Computed values

Crystal  Symmetry  System  Method  Result
Ta3Mo4Cr  P4/mmm  (1 1 0)-oriented surface, 4.5 Å slab  hybrid DFT (HSE06)  DOS within ~0.2 eV of E_F 0.892 states/eV per atom
Hf2TiSe6  P-31m  freestanding sheet, 4-layer stack  DFT (LDA)  WF 5.6 eV